Calculated properties

We ran r2SCAN on AgH3C5O3S (P-1, No. 2) and found that its B_0 is 20 GPa.
We ran r2SCAN on Al2InP3 (Cc, No. 9) and found that its B_0 is 83 GPa.
We ran r2SCAN+rVV10 on GaSbCl6 (P21/c, No. 14) and found that its B_0 is 11 GPa.
When SrTeSe2 (Pmn21) is calculated with r2SCAN+rVV10, the B_0 is 29 GPa.